Calculated properties

Q: What does PBE give for a sheet of MoSe2 (+1.2% uniaxial strain in its plane, at right angles to a shortest lattice vector)?
A: The calculated E_gap is 1.4 eV.

Q: What does SCAN give for tetragonal BaTi₂SnO₆ (P4/mmm, tetragonal) (on the lattice of SrTi2SnO6)?
A: The calculated E_gap is 1.7 eV.

Task: estimate the GW (G0W0@PBEsol) result for cubic ordered Al₀.₂₅Ga₀.₇₅P (P4̄3m, cubic) (-2.4% biaxial strain in the (001) plane).
Answer: calculated E_gap 1.8 eV

Q: What does PBEsol give for tetragonal SrBeTiPb₂ (P4/nmm, tetragonal) (+1.5% biaxial strain in the (001) plane, other dimensions held)?
A: The calculated E_gap is 0.0 eV.